| Formula | Space group | Functional | Cell volume per atom [Å3/atom] |
|---|---|---|---|
| KSrPd4 | F-43m | DFT-r2SCAN | 20.0 |
| CsAgHfSe3 | P21/m | r²SCAN+rVV10 | 28.1 |